Computed values

We ran optB86b-vdW on CuAl2Se4 [I-42m] and found that its calculated Eg is 0.00 eV.
When BaZnInGa2 [Imm2] is calculated with PET-OMAD-S (machine-learned potential), the formation energy per atom is -0.39 eV atom⁻¹.